Calculated properties

Within GGA-PBE, the (1 0 0) WMo5 surface (No. 10) (8.2 Å film) (remark: doubtful: it includes the strain energy of another functional's geometry) is found to have a γ_surf of 3.14 J/m^2.